Relaxed structures from a DFT study of Mo on Mg's site in MgZn7Se8 (F-43m)

They can include metastable forms and reference structures, such as a clean host or a free molecule. Learned potentials proposed many of the starting structures, and made any amorphous part.

A periodic cell (Mg7MoSe64Zn56), relaxed in r2SCAN:
128
Lattice="-11.4043 0 11.4043 0 11.4043 11.4043 -11.4043 11.4043 0" pbc="T T T"
Zn -2.843 0.001 2.842
Zn -5.7 2.856 2.846
Zn -8.552 5.709 2.846
Zn -11.402 8.564 2.843
Se -4.274 4.277 4.274
Se -7.127 7.131 4.274
Se -9.978 9.981 4.273
Se -12.829 12.831 4.271
Mg -5.7 -0.001 5.7
Zn -8.55 2.856 5.698
Zn -2.848 2.856 5.699
Zn -5.7 5.707 5.699
Zn -14.253 8.558 5.702
Zn -8.551 8.56 5.699
Zn -11.405 11.407 5.7
Zn -8.554 14.258 5.702
Se -7.125 4.279 7.125
Se -4.274 7.13 7.127
Se -12.827 9.981 7.129
Se -9.979 12.83 7.127
Se -9.943 7.166 7.156
Se -7.16 9.948 7.16
Se -15.645 12.868 7.158
Se -12.863 15.649 7.161
Zn -8.55 5.709 8.55
Zn -8.555 0.004 8.555
Zn -11.396 2.852 8.554
Zn -5.7 2.856 8.552
Zn -14.252 5.709 8.55
Zn -2.846 5.709 8.552
Zn -17.101 8.558 8.551
Zn -11.402 8.556 8.552
Zn -5.699 8.559 8.55
Zn -14.255 11.409 8.552
Zn -8.552 11.407 8.551
Zn -2.845 11.399 8.553
Zn -11.404 14.259 8.551
Zn -8.552 17.106 8.552
Se -7.155 7.165 9.943
Se -9.941 9.947 9.941
Se -12.86 12.866 9.944
Se -15.642 15.651 9.941
Se -9.973 4.281 9.975
Se -12.827 7.131 9.978
Se -15.677 9.981 9.978
Se -4.273 9.98 9.979
Se -18.53 12.833 9.975
Se -7.128 12.83 9.978
Se -9.978 15.68 9.978
Se -12.825 18.538 9.979
Mo -11.4 0.003 11.399
Zn -14.252 2.853 11.406
Zn -8.554 2.853 11.4
Zn -11.402 5.705 11.402
Zn -19.957 8.56 11.405
Zn -14.254 8.557 11.403
Zn -8.552 8.555 11.402
Zn -2.841 8.565 11.402
Zn -17.105 11.409 11.402
Mg -11.402 11.404 11.403
Zn -5.701 11.407 11.404
Zn -14.254 14.258 11.402
Zn -8.551 14.259 11.403
Mg -17.103 17.108 11.406
Zn -11.403 17.11 11.403
Se -12.83 4.282 12.828
Se -9.978 7.13 12.828
Se -18.527 9.982 12.827
Se -7.128 9.981 12.827
Se -21.381 12.828 12.828
Se -15.676 12.83 12.828
Se -4.273 12.83 12.829
Se -12.826 15.679 12.828
Se -9.979 18.538 12.827
Se -12.814 21.396 12.816
Se -15.646 7.165 12.859
Se -12.863 9.945 12.864
Se -9.943 12.866 12.86
Se -18.57 15.643 12.867
Se -7.162 15.65 12.862
Se -15.639 18.574 12.864
Zn -11.409 2.85 14.247
Zn -14.256 5.707 14.254
Zn -8.552 5.708 14.252
Zn -17.105 8.557 14.254
Zn -11.404 8.557 14.254
Zn -5.704 8.557 14.252
Zn -19.956 11.402 14.252
Zn -14.253 11.407 14.254
Zn -8.552 11.408 14.255
Zn -17.101 14.259 14.252
Zn -11.402 14.257 14.255
Zn -14.252 17.108 14.252
Se -12.86 7.163 15.646
Se -15.644 9.949 15.644
Se -18.567 12.874 15.639
Se -7.156 12.867 15.644
Se -21.342 15.643 15.637
Se -9.94 15.652 15.642
Se -12.864 18.574 15.64
Se -15.641 21.348 15.639
Se -9.977 9.98 15.677
Se -12.826 12.829 15.678
Se -15.677 15.683 15.68
Se -18.53 18.532 15.679
Zn -14.254 8.556 17.104
Zn -8.551 8.558 17.101
Mg -17.103 11.411 17.105
Zn -11.401 11.408 17.106
Zn -14.251 14.258 17.102
Mg -22.802 17.106 17.104
Zn -17.105 17.11 17.104
Mg -11.406 17.107 17.104
Se -12.827 9.979 18.526
Se -9.973 12.833 18.529
Se -18.529 15.682 18.528
Se -15.678 18.533 18.528
Se -15.636 12.872 18.569
Se -12.866 15.642 18.572
Se -21.34 18.572 18.565
Se -18.569 21.347 18.57
Zn -11.403 8.559 19.957
Zn -17.108 14.257 19.956
Se -15.638 15.645 21.338
Se -18.566 18.573 21.341
Se -12.829 12.832 21.38
Se -21.384 21.385 21.387
Mg -17.104 17.107 22.802

A periodic cell (Mg7MoSe64Zn56, charge +1, atomic moments summing to 2.5 μB), relaxed in r2SCAN:
128
Lattice="-11.4043 0 11.4043 0 11.4043 11.4043 -11.4043 11.4043 0" pbc="T T T"
Zn -2.841 2.85 0.03
Zn -8.562 8.562 0.032
Zn -0.036 2.852 2.848
Zn -8.565 11.377 2.842
Zn -2.909 0.023 2.913
Zn -5.703 2.863 2.851
Zn -8.54 5.7 2.852
Zn -11.368 8.473 2.934
Se -4.271 4.277 4.272
Se -7.126 7.133 4.273
Se -9.985 9.978 4.281
Se -12.829 12.821 4.28
Mg -5.718 0.007 5.72
Zn -8.53 2.874 5.676
Zn -2.853 2.864 5.707
Mg -11.393 5.684 5.72
Zn -5.695 5.711 5.696
Zn -14.262 8.548 5.729
Zn -8.541 8.555 5.708
Zn -11.407 11.402 5.723
Zn -8.56 14.249 5.708
Mg -11.401 17.105 5.702
Se -7.119 4.285 7.12
Se -4.271 7.134 7.128
Se -12.834 9.975 7.136
Se -9.98 12.828 7.134
Se -9.945 7.169 7.155
Se -7.158 9.953 7.163
Se -15.641 12.863 7.155
Se -12.857 15.649 7.162
Zn -8.533 0.059 8.53
Zn -11.34 2.9 8.51
Zn -5.678 2.873 8.533
Zn -8.53 5.731 8.533
Zn -2.852 5.702 8.543
Zn -5.702 8.557 8.546
Zn -14.255 5.703 8.564
Zn -17.111 8.558 8.567
Zn -11.401 8.556 8.556
Zn -0.034 8.558 8.556
Zn -14.255 11.41 8.558
Zn -8.556 11.402 8.557
Zn -2.839 11.381 8.561
Zn -5.706 14.249 8.561
Zn -11.409 14.255 8.558
Zn -8.561 17.105 8.563
Se -7.151 7.17 9.948
Se -9.945 9.943 9.946
Se -12.863 12.862 9.949
Se -15.639 15.654 9.946
Se -9.963 4.307 9.965
Se -12.832 7.13 9.978
Se -15.68 9.977 9.979
Se -4.271 9.982 9.989
Se -18.51 12.843 9.967
Se -7.131 12.828 9.982
Se -9.981 15.677 9.982
Se -12.829 18.53 9.988
Zn -8.53 2.882 11.348
Mg -17.105 5.701 11.402
Zn -11.399 5.723 11.399
Mg -5.717 5.685 11.398
Zn -2.914 8.489 11.381
Zn -14.254 8.558 11.408
Zn -8.555 8.556 11.402
Zn -17.091 11.413 11.4
Mg -11.404 11.402 11.405
Zn -5.72 11.404 11.409
Zn -14.254 14.255 11.402
Zn -8.557 14.255 11.41
Zn -11.408 17.09 11.41
Mo -11.523 22.716 11.497
Se -12.825 4.284 12.826
Se -9.976 7.13 12.833
Se -18.532 9.986 12.825
Se -7.133 9.975 12.835
Se -21.396 12.831 12.755
Se -15.68 12.832 12.833
Se -4.271 12.82 12.828
Se -12.834 15.676 12.836
Se -9.984 18.528 12.832
Se -15.65 7.162 12.859
Se -12.864 9.945 12.865
Se -9.947 12.862 12.864
Se -18.583 15.631 12.867
Se -7.158 15.647 12.858
Se -15.675 18.539 12.882
Se -12.931 21.236 12.967
Zn -14.261 5.715 14.261
Zn -8.563 5.703 14.255
Zn -5.727 8.549 14.263
Zn -17.1 8.553 14.259
Zn -11.408 8.558 14.254
Zn -14.253 11.404 14.253
Zn -8.556 11.41 14.255
Zn -17.111 14.247 14.255
Zn -11.401 14.255 14.254
Zn -14.262 17.086 14.264
Se -15.648 9.951 15.648
Se -18.593 12.851 15.63
Se -7.151 12.862 15.64
Se -21.359 15.621 15.631
Se -9.944 15.653 15.639
Se -12.857 7.161 15.65
Se -9.977 9.977 15.68
Se -12.832 12.833 15.68
Se -15.693 15.665 15.692
Se -18.549 18.522 15.693
Se -12.882 18.532 15.684
Se -15.671 21.332 15.673
Zn -14.259 8.552 17.098
Zn -8.565 8.558 17.11
Mg -17.105 11.408 17.106
Zn -11.398 11.414 17.089
Zn -14.255 14.248 17.109
Zn -17.114 17.102 17.115
Se -12.824 9.986 18.529
Se -9.964 12.845 18.505
Se -18.54 15.673 18.542
Se -15.629 12.853 18.592
Se -12.87 15.64 18.576
Se -15.694 18.523 18.552
Se -21.361 18.582 18.591
Se -18.585 21.349 18.586
Se -12.745 12.857 21.365
Se -15.629 15.621 21.361
Se -18.591 18.583 21.364
Se -21.394 21.45 21.389

A periodic cell (Mg3MoSe32Zn28, charge +1, atomic moments summing to 2.5 μB), relaxed in r2SCAN:
64
Lattice="0 11.4043 0 -11.4043 0 0 0 0 11.4043" pbc="T T T"
Zn -2.864 2.848 0.035
Zn -8.556 8.543 0.036
Mo -0.012 11.393 0.142
Se -4.289 1.415 1.42
Se -9.878 1.521 1.373
Se -1.417 4.273 1.418
Se -9.987 7.115 1.421
Se -1.542 9.863 1.419
Se -7.128 9.979 1.425
Se -7.128 4.275 1.47
Se -4.266 7.132 1.463
Zn -2.858 5.683 2.846
Zn -8.527 0.001 2.86
Zn -2.889 0.005 2.857
Zn -11.399 2.874 2.857
Zn -5.69 2.86 2.863
Zn -8.54 5.714 2.864
Zn -5.716 8.534 2.852
Zn 0.001 8.516 2.855
Se -1.406 1.408 4.236
Se -7.164 1.472 4.242
Se -9.933 4.241 4.241
Se -1.47 7.154 4.24
Se -4.251 9.936 4.24
Se -9.991 9.99 4.235
Se -4.255 4.262 4.283
Se -7.132 7.135 4.29
Mg -5.7 0.003 5.709
Zn -2.816 2.828 5.685
Zn -8.546 2.859 5.724
Mg -11.401 5.706 5.709
Zn -5.687 5.693 5.691
Zn -2.866 8.541 5.701
Zn -8.571 8.575 5.684
Zn -0.009 11.386 5.688
Se -9.986 1.415 7.116
Se -7.116 4.285 7.127
Se -4.28 7.121 7.13
Se -1.428 9.977 7.124
Se -4.2 1.445 7.164
Se -1.436 4.208 7.162
Se -9.959 7.205 7.166
Se -7.194 9.966 7.161
Zn -5.674 2.847 8.523
Zn -8.554 5.731 8.524
Zn -2.845 5.674 8.522
Zn -5.729 8.559 8.521
Zn -8.558 0.04 8.559
Zn -11.363 2.841 8.559
Zn -0.038 8.557 8.572
Zn -2.853 11.367 8.571
Se -4.216 4.222 9.937
Se -7.183 7.19 9.938
Se -7.102 1.438 9.957
Se -1.385 1.401 10.011
Se -9.957 4.294 9.955
Se -1.428 7.102 9.964
Se -10.003 10.021 10.012
Se -4.297 9.968 9.963
Zn -8.454 2.944 11.34
Zn -2.932 8.46 11.331
Zn -11.399 5.682 11.391
Mg -5.698 5.707 11.366
Zn -5.716 11.393 11.396

A periodic cell (Mg3MoSe32Zn28, charge +3, net moment 1 μB), relaxed in HSE06:
64
Lattice="0 11.4043 0 -11.4043 0 0 0 0 11.4043" pbc="T T T"
Zn -2.922 2.912 0.095
Zn -8.489 8.478 0.095
Se -1.379 10.07 1.321
Se -9.997 1.363 1.358
Se -4.294 1.417 1.418
Se -7.168 4.229 1.448
Se -1.421 4.287 1.418
Se -9.983 7.102 1.417
Se -7.11 9.975 1.42
Se -4.221 7.175 1.454
Zn -2.926 0.106 2.927
Zn -5.709 2.861 2.86
Zn -0.114 2.93 2.936
Zn -8.536 5.69 2.856
Zn -2.866 5.696 2.859
Zn -11.28 8.447 2.948
Zn -5.695 8.53 2.864
Zn -8.483 11.298 2.92
Se -7.172 1.453 4.226
Se -9.94 4.224 4.225
Se -1.463 7.168 4.228
Se -4.224 9.941 4.225
Se -1.419 1.416 4.295
Se -4.274 4.27 4.273
Se -7.127 7.123 4.272
Se -9.981 9.978 4.293
Zn -8.539 2.854 5.698
Zn -2.865 2.854 5.708
Mg -11.4 5.696 5.7
Zn -5.7 5.696 5.699
Zn -8.535 8.538 5.706
Zn -2.866 8.537 5.703
Zn -11.403 11.397 5.705
Mg -5.698 11.398 5.695
Se -9.98 1.418 7.107
Se -7.125 4.273 7.122
Se -4.274 7.122 7.126
Se -1.419 9.978 7.108
Se -4.232 1.453 7.171
Se -1.457 4.224 7.172
Se -9.939 7.17 7.171
Se -7.169 9.946 7.169
Zn -8.486 0.089 8.482
Zn -11.301 2.92 8.475
Zn -5.703 2.858 8.54
Zn -8.536 5.698 8.541
Zn -2.868 5.688 8.542
Zn -5.71 8.532 8.536
Zn -0.113 8.459 8.466
Zn -2.924 11.299 8.48
Se -4.234 4.226 9.945
Se -7.173 7.169 9.945
Se -7.11 1.417 9.977
Se -1.42 1.361 10.04
Se -9.979 4.288 9.975
Se -1.419 7.1 9.978
Se -10 10.031 10.04
Se -4.294 9.977 9.978
Zn -8.486 2.912 11.307
Zn -2.916 8.478 11.295
Mo -11.388 0.016 11.383
Zn -11.403 5.689 11.4
Mg -5.695 5.705 11.403
Zn -5.706 11.397 11.401

A periodic cell (Mg3MoSe32Zn28, charge +2, net moment 2 μB), relaxed in HSE06:
64
Lattice="0 11.4043 0 -11.4043 0 0 0 0 11.4043" pbc="T T T"
Zn -2.896 2.891 0.071
Zn -8.51 8.505 0.071
Se -9.994 1.407 1.411
Se -4.289 1.422 1.422
Se -7.167 4.234 1.449
Se -1.423 4.287 1.422
Se -9.978 7.112 1.422
Se -7.113 9.978 1.422
Se -1.382 10.019 1.381
Se -4.223 7.178 1.452
Zn -2.887 0.07 2.886
Zn -5.707 2.858 2.857
Zn -0.072 2.892 2.896
Zn -8.542 5.694 2.857
Zn -2.859 5.705 2.858
Zn -11.332 8.514 2.885
Zn -5.696 8.541 2.859
Zn -8.51 11.329 2.895
Se -7.17 1.455 4.23
Se -9.946 4.231 4.23
Se -1.453 7.178 4.223
Se -4.224 9.948 4.223
Se -1.423 1.422 4.288
Se -4.273 4.276 4.272
Se -7.125 7.127 4.273
Se -9.978 9.977 4.288
Zn -8.545 2.856 5.7
Zn -2.858 2.858 5.706
Zn -5.701 5.699 5.7
Mg 0.001 5.707 5.694
Zn -8.542 8.542 5.706
Zn -2.86 8.541 5.696
Mg -5.694 11.401 5.694
Zn 0.001 11.401 5.703
Se -9.978 1.423 7.114
Se -7.125 4.275 7.124
Se -4.274 7.127 7.124
Se -1.423 9.978 7.112
Se -4.23 1.455 7.17
Se -1.45 4.234 7.166
Se -9.946 7.171 7.17
Se -7.167 9.951 7.166
Zn -8.511 0.062 8.51
Zn -11.339 2.89 8.509
Zn -5.701 2.856 8.544
Zn -8.545 5.7 8.544
Zn -2.859 5.694 8.541
Zn -5.707 8.542 8.541
Zn -0.072 8.505 8.509
Zn -2.896 11.329 8.509
Se -4.231 4.231 9.945
Se -7.171 7.17 9.945
Se -7.115 1.423 9.976
Se -1.412 1.406 9.994
Se -9.977 4.286 9.976
Se -1.423 7.112 9.977
Se -9.995 9.99 9.994
Se -4.289 9.977 9.977
Zn -8.51 2.89 11.338
Zn -2.886 8.515 11.331
Mo -11.384 0.017 11.385
Mg -5.694 5.707 11.403
Zn 0.001 5.697 11.402
Zn -5.704 11.401 11.402

A periodic cell (Mg3MoSe32Zn28, charge +1, net moment 3 μB), relaxed in HSE06 with forces of up to 0.11 eV/Å left:
64
Lattice="0 11.4043 0 -11.4043 0 0 0 0 11.4043" pbc="T T T"
Zn -2.837 2.844 0.023
Zn -8.558 8.565 0.023
Mo -0.079 11.323 0.073
Se -9.977 1.424 1.344
Se -4.268 1.421 1.417
Se -7.161 4.24 1.441
Se -1.417 4.281 1.416
Se -9.979 7.133 1.417
Se -7.12 9.983 1.416
Se -4.263 7.138 1.461
Se -1.524 9.876 1.534
Zn -0.026 2.845 2.839
Zn -5.701 2.853 2.838
Zn -8.547 5.7 2.839
Zn -8.556 11.376 2.838
Zn -2.906 0.024 2.907
Zn -2.857 5.69 2.855
Zn -11.375 8.495 2.906
Zn -5.711 8.544 2.856
Se -7.172 1.451 4.213
Se -9.95 4.23 4.212
Se -1.419 1.422 4.269
Se -4.275 4.267 4.273
Se -7.133 7.126 4.274
Se -1.463 7.135 4.265
Se -4.267 9.938 4.266
Se -9.978 9.982 4.269
Zn -11.4 -0.001 5.695
Mg -5.707 0.019 5.705
Zn -8.54 2.861 5.68
Zn -2.841 2.854 5.7
Mg -11.381 5.696 5.705
Zn -5.699 5.7 5.698
Zn -2.858 8.543 5.709
Zn -8.545 8.559 5.7
Se -9.966 1.434 7.096
Se -7.122 4.279 7.121
Se -4.276 7.126 7.132
Se -1.418 9.983 7.118
Se -4.215 1.452 7.171
Se -1.444 4.243 7.159
Se -9.949 7.188 7.171
Se -7.158 9.957 7.159
Zn -8.52 0.059 8.518
Zn -11.341 2.882 8.516
Zn -5.682 2.861 8.541
Zn -8.539 5.72 8.54
Zn -2.841 5.702 8.547
Zn -5.699 8.56 8.546
Zn -0.025 8.563 8.553
Zn -2.838 11.377 8.552
Se -4.213 4.23 9.95
Se -7.172 7.189 9.949
Se -7.099 1.433 9.966
Se -1.341 1.431 9.967
Se -9.967 4.302 9.966
Se -1.418 7.134 9.978
Se -4.266 9.983 9.977
Se -9.972 10.06 9.968
Zn -8.524 2.876 11.343
Zn -5.696 -0.001 11.398
Zn -11.4 5.705 11.399
Mg -5.706 5.697 11.381
Zn -2.9 8.501 11.379

A periodic cell (Mg3MoSe32Zn28), relaxed in HSE06:
64
Lattice="0 11.4043 0 -11.4043 0 0 0 0 11.4043" pbc="T T T"
Mg -5.697 5.705 0.003
Zn 0 5.7 0
Zn -5.701 11.4 0
Se -9.968 1.432 1.428
Se -4.275 1.425 1.425
Se -1.424 4.277 1.422
Se -9.977 7.127 1.423
Se -7.124 9.978 1.422
Se -1.424 9.975 1.423
Se -7.157 4.246 1.454
Se -4.238 7.163 1.455
Zn -2.849 0 2.846
Zn -0.003 2.846 2.848
Zn -2.851 5.699 2.85
Zn -5.703 8.55 2.85
Zn -11.399 8.554 2.846
Zn -8.552 11.402 2.848
Zn -5.7 2.849 2.85
Zn -8.554 5.7 2.85
Se -7.155 1.456 4.243
Se -9.948 4.246 4.242
Se -1.457 7.163 4.238
Se -4.241 9.944 4.238
Se -1.426 1.424 4.273
Se -4.273 4.276 4.274
Se -7.124 7.126 4.274
Se -9.975 9.977 4.274
Zn -2.85 2.848 5.7
Zn -8.553 2.85 5.699
Zn -5.701 5.699 5.701
Mg -0.004 5.705 5.697
Zn -8.552 8.55 5.698
Zn -2.852 8.55 5.701
Mg -5.698 11.398 5.697
Zn 0 11.399 5.701
Se -9.973 1.426 7.122
Se -7.125 4.275 7.124
Se -4.274 7.126 7.123
Se -1.423 9.976 7.123
Se -4.243 1.454 7.155
Se -1.455 4.244 7.158
Se -9.946 7.158 7.154
Se -7.156 9.946 7.156
Zn -8.549 0 8.549
Zn -11.397 2.851 8.549
Zn -5.702 2.848 8.551
Zn -8.551 5.699 8.55
Zn -2.851 5.699 8.552
Zn -5.7 8.549 8.551
Zn -11.403 8.55 8.553
Zn -2.849 11.399 8.553
Se -4.244 4.246 9.945
Se -7.155 7.157 9.945
Se -7.124 1.426 9.973
Se -1.429 1.433 9.967
Se -9.973 4.279 9.973
Se -1.423 7.126 9.975
Se -9.969 9.972 9.971
Se -4.275 9.977 9.975
Mo -11.398 0.007 11.396
Zn -2.851 2.848 11.402
Zn -8.548 2.852 11.399
Zn -8.553 8.551 11.403
Zn -2.846 8.554 11.397

A periodic cell (Mg3MoSe32Zn28, net moment 4 μB), relaxed in HSE06:
64
Lattice="0 11.4043 0 -11.4043 0 0 0 0 11.4043" pbc="T T T"
Zn -2.896 2.891 0.025
Mg -5.702 5.7 0.004
Zn -8.51 8.505 0.026
Se -4.285 1.426 1.43
Se -9.942 1.454 1.372
Se -1.426 4.287 1.428
Se -9.975 7.117 1.431
Se -7.112 9.974 1.428
Se -7.157 4.244 1.456
Se -4.254 7.146 1.472
Se -1.504 9.898 1.484
Zn -0.007 2.829 2.82
Zn -8.569 11.393 2.822
Zn -5.709 2.848 2.855
Zn -8.554 5.691 2.855
Zn -2.849 5.702 2.866
Zn -0.003 8.538 2.851
Zn -5.698 8.55 2.866
Zn -2.865 11.398 2.851
Se -7.178 1.448 4.229
Se -9.954 4.222 4.228
Se -1.421 1.419 4.264
Se -4.28 4.273 4.274
Se -7.128 7.121 4.274
Se -1.457 7.157 4.26
Se -4.245 9.943 4.261
Se -9.981 9.979 4.264
Mg -5.702 0.011 5.694
Zn -8.559 2.842 5.702
Zn -2.842 2.853 5.692
Mg -11.389 5.7 5.694
Zn -5.7 5.701 5.702
Zn -8.548 8.558 5.693
Zn -2.843 8.557 5.719
Zn 0 11.4 5.702
Se -9.979 1.422 7.131
Se -7.128 4.273 7.114
Se -1.452 4.253 7.144
Se -4.272 7.129 7.125
Se -7.149 9.949 7.145
Se -1.413 9.987 7.148
Se -4.23 1.459 7.155
Se -9.942 7.172 7.157
Zn -8.536 0.004 8.547
Zn -11.398 2.864 8.547
Zn -5.696 2.855 8.541
Zn -8.546 5.704 8.541
Zn -2.843 5.706 8.544
Zn -5.695 8.557 8.544
Zn -2.841 0.017 8.574
Zn -11.383 8.563 8.577
Se -4.257 4.266 9.93
Se -7.136 7.145 9.93
Se -7.108 1.428 9.966
Se -1.487 1.546 9.965
Se -9.974 4.292 9.966
Se -1.42 7.131 9.975
Se -9.855 9.919 9.97
Se -4.27 9.98 9.975
Zn -8.528 2.873 11.364
Zn 0 5.702 11.403
Zn -2.876 8.526 11.401
Zn -5.699 11.4 11.403
Mo -0.028 11.376 11.363

A periodic cell (Mg3MoSe32Zn28, charge -1, net moment 1 μB), relaxed in HSE06:
64
Lattice="0 11.4043 0 -11.4043 0 0 0 0 11.4043" pbc="T T T"
Zn -8.556 2.839 0.004
Mo -0.103 11.298 0.107
Se -9.982 1.418 1.361
Se -4.26 1.442 1.41
Se -1.414 4.282 1.418
Se -9.956 7.138 1.412
Se -7.118 9.982 1.418
Se -7.151 4.248 1.458
Se -4.256 7.143 1.453
Se -1.542 9.859 1.547
Zn -8.572 0.045 2.801
Zn -11.356 2.828 2.803
Zn -5.687 2.853 2.843
Zn -8.548 5.709 2.843
Zn -2.838 5.7 2.842
Zn -5.7 8.56 2.842
Zn -2.865 0.014 2.868
Zn -11.388 8.535 2.867
Se -7.15 1.46 4.236
Se -9.942 4.248 4.238
Se -1.406 1.44 4.265
Se -4.263 4.277 4.271
Se -7.119 7.13 4.27
Se -1.451 7.141 4.263
Se -4.257 9.948 4.261
Se -9.957 9.991 4.262
Zn -11.393 0.002 5.696
Mg -5.707 0.005 5.709
Zn -8.547 2.852 5.694
Zn -2.834 2.851 5.694
Mg -11.393 5.692 5.71
Zn -5.691 5.702 5.698
Zn -8.545 8.559 5.689
Zn -2.838 8.561 5.705
Se -9.964 1.432 7.115
Se -7.114 4.285 7.117
Se -4.263 7.129 7.124
Se -1.414 9.985 7.123
Se -4.235 1.458 7.151
Se -1.45 4.246 7.155
Se -9.939 7.165 7.151
Se -7.149 9.942 7.155
Zn -5.689 2.853 8.55
Zn -8.546 5.708 8.548
Zn -2.8 0.046 8.574
Zn -11.399 2.837 8.565
Zn -2.834 5.707 8.551
Zn -11.354 8.599 8.573
Zn -5.685 8.559 8.551
Zn -8.556 11.395 8.563
Se -4.235 4.251 9.945
Se -7.15 7.166 9.944
Se -7.108 1.434 9.968
Se -1.357 1.416 9.986
Se -9.963 4.287 9.969
Se -1.405 7.137 9.96
Se -9.985 10.044 9.985
Se -4.258 9.992 9.961
Zn -5.692 0.002 11.399
Zn -2.799 2.829 11.357
Zn -11.392 5.705 11.399
Mg -5.706 5.695 11.398
Zn -2.859 8.536 11.389
Zn -8.574 8.601 11.357

A periodic cell (Mg3MoSe32Zn28, charge -1, net moment 5 μB), relaxed in HSE06:
64
Lattice="0 11.4043 0 -11.4043 0 0 0 0 11.4043" pbc="T T T"
Zn -8.547 2.851 0.004
Mo -0.071 11.329 0.073
Se -4.264 1.433 1.418
Se -1.415 4.284 1.42
Se -9.965 7.134 1.418
Se -7.114 9.983 1.42
Se -9.906 1.492 1.463
Se -7.141 4.256 1.46
Se -4.259 7.138 1.457
Se -1.552 9.845 1.557
Zn -8.558 0.019 2.826
Zn -11.379 2.84 2.826
Zn -5.69 2.852 2.844
Zn -8.546 5.707 2.844
Zn -2.842 5.703 2.847
Zn -5.695 8.556 2.846
Zn -2.854 0 2.859
Zn -11.398 8.543 2.859
Se -7.143 1.464 4.243
Se -9.934 4.255 4.243
Se -1.413 1.433 4.268
Se -4.267 4.281 4.272
Se -7.116 7.13 4.272
Se -1.453 7.138 4.264
Se -4.26 9.945 4.264
Se -9.965 9.984 4.269
Zn -11.394 0.003 5.697
Mg -5.7 0.008 5.704
Zn -8.544 2.854 5.694
Zn -2.839 2.852 5.695
Mg -11.391 5.698 5.705
Zn -5.693 5.704 5.698
Zn -8.545 8.558 5.694
Zn -2.842 8.556 5.7
Se -9.962 1.434 7.119
Se -4.239 1.464 7.146
Se -7.116 4.281 7.121
Se -1.454 4.256 7.146
Se -4.267 7.13 7.121
Se -9.934 7.159 7.146
Se -7.141 9.942 7.146
Se -1.416 9.982 7.118
Zn -5.69 2.854 8.548
Zn -8.543 5.708 8.547
Zn -5.69 8.558 8.55
Zn -2.822 0.019 8.562
Zn -11.402 2.85 8.552
Zn -2.839 5.707 8.55
Zn -11.379 8.576 8.562
Zn -8.547 11.398 8.552
Se -1.46 1.493 9.91
Se -4.239 4.256 9.937
Se -7.142 7.159 9.938
Se -9.906 9.938 9.911
Se -7.114 1.434 9.967
Se -9.962 4.283 9.967
Se -1.413 7.134 9.97
Se -4.263 9.984 9.969
Zn -5.692 0.003 11.399
Zn -2.823 2.841 11.383
Zn -11.394 5.705 11.399
Mg -5.7 5.698 11.395
Zn -2.853 8.544 11.402
Zn -8.558 8.575 11.383

A periodic cell (Mg3MoSe32Zn28, charge +4), relaxed in HSE06 with forces of up to 0.18 eV/Å left:
64
Lattice="0 11.4043 0 -11.4043 0 0 0 0 11.4043" pbc="T T T"
Zn -2.963 2.961 0.132
Zn -8.441 8.439 0.131
Se -1.306 10.094 1.305
Se -10.043 1.357 1.36
Se -4.3 1.42 1.413
Se -1.417 4.296 1.416
Se -9.981 7.1 1.413
Se -7.105 9.984 1.416
Se -7.172 4.229 1.456
Se -4.228 7.173 1.465
Zn -5.71 2.868 2.867
Zn -8.533 5.692 2.868
Zn -2.868 5.697 2.867
Zn -5.705 8.532 2.868
Zn -2.989 0.162 2.987
Zn -0.132 2.961 2.961
Zn -11.241 8.415 2.985
Zn -8.441 11.271 2.96
Se -7.17 1.464 4.229
Se -9.938 4.231 4.229
Se -1.466 7.173 4.228
Se -4.229 9.936 4.229
Se -1.414 1.42 4.299
Se -4.274 4.274 4.273
Se -7.126 7.126 4.273
Se -9.979 9.986 4.298
Zn -11.399 0 5.709
Mg -5.702 -0.001 5.701
Zn -8.532 2.869 5.699
Zn -2.868 2.868 5.708
Mg -11.402 5.7 5.7
Zn -5.699 5.7 5.697
Zn -8.532 8.532 5.708
Zn -2.869 8.533 5.704
Se -9.976 1.424 7.1
Se -7.121 4.28 7.12
Se -4.275 7.126 7.124
Se -1.417 9.984 7.104
Se -4.229 1.464 7.169
Se -1.458 4.229 7.172
Se -9.938 7.172 7.169
Se -7.173 9.944 7.172
Zn -8.45 0.128 8.449
Zn -11.273 2.952 8.447
Zn -0.131 8.439 8.441
Zn -2.962 11.27 8.44
Zn -5.7 2.869 8.531
Zn -8.532 5.702 8.531
Zn -2.869 5.692 8.532
Zn -5.709 8.531 8.531
Se -4.229 4.231 9.937
Se -7.171 7.172 9.937
Se -7.101 1.425 9.975
Se -1.36 1.357 10.043
Se -9.975 4.299 9.974
Se -1.415 7.101 9.98
Se -10.044 10.041 10.043
Se -4.299 9.985 9.979
Zn -2.984 8.417 11.243
Zn -8.448 2.952 11.272
Mo -11.378 0.022 11.379
Zn -5.711 0 11.397
Zn -11.399 5.689 11.397
Mg -5.701 5.701 11.4
